Compound; Space group; Functional; Remark; Formation enthalpy [eV per atom]
PdNiSi₂; Pmn2₁; PBEsol; -; -0.56
Sc2InGaO6; R3; PBE; -; -2.58
PdNiGeSi; Pmn2₁; r2SCAN; doubtful: it includes the strain energy of another functional's geometry; -0.37
Cs2Cd2I5Br; I4/mmm; LDA; -; -1.32